DFT results

[PBEsol] AlB₃N₄ [P4̄3m, cubic], +4.5% uniaxial strain along [111]: computed minimum direct band gap = 3.283 eV